DFT results

crystal; symmetry; method; remark; ΔE_mix vs. I4/mcm InTe and I4/mcm AlTe [meV per atom]
Al3InTe4; I-42m; optB86b-vdW; doubtful: it includes the strain energy of another functional's geometry; 87.88